DFT results

formula; symmetry; theory; calculated band gap Eg [eV]
Ti2MoCo; P4/mmm, #123; PBEsol+DMFT; 0.0